First-principles data

* monoclinic HfTiMo2N2 (space group No. 6), neutral B at an interstitial site, 24 atoms per supercell: AM05 electronic DOS in a window of about ±0.4 eV centered on the Fermi energy 0.476 states/eV per atom
* YSc2S3 (space group P-3m1): v2-sregTM electronic DOS in a window of about ±0.4 eV centered on the Fermi energy 0.514 states/eV per atom
* CaCuSn (space group P31m), neutral Ca vacancy, 27-atom cell: PBEsol electronic DOS in a window of about ±0.4 eV centered on the Fermi energy 0.482 states/eV per atom
* tetragonal CaNb2Ru3 (space group No. 123): HSE12s electronic DOS in a window of about ±0.4 eV centered on the Fermi energy 0.377 states/eV per atom
* monoclinic SnPt2STe3Se2 (space group No. 8): MS1 electronic DOS in a window of about ±0.4 eV centered on the Fermi energy 0.215 states/eV per atom
* trigonal Ni9PbGe2 (space group No. 164): PBEsol (remark: doubtful: the average over energy may be far from the value at the Fermi level itself, and can even change the other way) electronic DOS in a window of about ±0.4 eV centered on the Fermi energy 0.776 states/eV per atom
* monoclinic Zn7Al (space group No. 12): BLYP electronic DOS in a window of about ±0.4 eV centered on the Fermi energy 0.325 states/eV per atom
* Hf3ZrTaS10 (space group P3m1), Ti substituting for Hf (site 2 of 3), 1 in 9: rVV10 electronic DOS in a window of about ±0.4 eV centered on the Fermi energy 0.273 states/eV per atom
* CoCuAl2 (space group Cmme): LDA electronic DOS in a window of about ±0.4 eV centered on the Fermi energy 0.162 states/eV per atom
* tetragonal ScHf2Pt9 (space group No. 123): r²SCAN electronic DOS in a window of about ±0.4 eV centered on the Fermi energy 0.343 states/eV per atom
* Co16Ga15Ni (space group Fm-3m): rev-vdW-DF2 electronic DOS in a window of about ±0.4 eV centered on the Fermi energy 0.663 states/eV per atom
* monoclinic Sc8As4S3 (space group No. 12), Sc-site W (next to 2 As and 3 S), on 1 of 16 sublattice sites: PBEsol electronic DOS in a window of about ±0.4 eV centered on the Fermi energy 0.422 states/eV per atom
* Pt2Sn3 (space group P63/mmc), Ga substituting for Sn (10-fold site), 16.7% Ga: r²SCAN electronic DOS in a window of about ±0.4 eV centered on the Fermi energy 0.287 states/eV per atom
* La2Pt4GeSi3 (space group P-4m2), neutral N interstitial, 30-atom cell: BEEF-vdW electronic DOS in a window of about ±0.4 eV centered on the Fermi energy 0.431 states/eV per atom
* orthorhombic La4Ni3Sb8 (space group No. 42), Sb-site Pb (site 3 of 3), on 1 of 16 sublattice sites: rev-vdW-DF2 electronic DOS in a window of about ±0.4 eV centered on the Fermi energy 0.583 states/eV per atom
* La2PdAgSb4 (space group P-4m2), Au substituting for Pd, 1 in 4: r²SCAN electronic DOS in a window of about ±0.4 eV centered on the Fermi energy 0.469 states/eV per atom